DFT results

fluorinated monoclinic ZrO2(-111) surface with 18.0 F atoms per nm², recoil ejection of ZrF from the surface, kick along the outward normal to the group ZrF as a whole with ligands that it shared with its neighbours, which has 3 Zr-O, 3 Zr-F and 1 F-Zr bonds to the surface and whose Zr lies 2.30 Å below the highest atom, 1.33 nm² cell at 0 K / r2SCAN molecular dynamics (remark: not checked against measurements) / residual outward E_trans of escaped ZrF2O (est., E_recoil = 19.62 eV) 3.06 eV / residual outward E_trans of escaped ZrF2O (est., E_recoil = 26.38 eV) 7.56 eV